Computed values

[rev-vdW-DF2] Si(001)-(2×1) surface covered with adsorbed hydrogen, band of the antisymmetric B-H stretch of BH2 bonded to two Si (one mode per cell) at the reacting site after the step BH3(g) + H* → BH2* + H2(g) (at a surface Si atom), 2.4 nm² cell (remark: the product may have lower forms): bond length averaged over the stretching bonds = 1.213 Å
[r2SCAN+rVV10] bare α-quartz SiO2(0001), closed by siloxane bridges, band of the C-H stretch of CH3 bonded to N (one mode per cell) at the reacting site after the step Hf(NEtMe)4 → Hf(NEtMe)3* + NEtMe*, 1.4 nm² cell (remark: the product may have lower forms): bond length averaged over the stretching bonds = 1.103 Å, Cartesian interatomic force constant along the bond = 26.7 eV/Å²